DFT results

Compound  Space group  Case  Theory  Result
zinc cyanamide  I-42d  Zn 2p3/2 core electrons  DFT-HSE06  binding energy from the valence band top 1017.32 eV
YAlO3  Pnma  O 1s core level, reference: IrO2, in space group 136  DFT-r2SCAN  binding energy from the valence band top 528.07 eV; binding energy shift -1.93 eV; initial state part of the shift -4.05 eV; screening part of the shift 2.13 eV